With GGA-PBE, we obtain for a sheet of B2CSe in R3m (2 layers) a calculated direct band gap of 2.924 eV.
With HSE06@PBE, we obtain for the (110) surface of zinc-blende SiGe in F-43m (7.8 Å film, hydrogen-capped) a calculated bandgap of 1.84 eV. Experiment gives Si0.5Ge0.5 (alloy, amorphous) an optical gap of 1.45 eV (film, hydrogenated a-Si,Ge:H, about 50 at.% Ge, glow discharge, Tauc plot).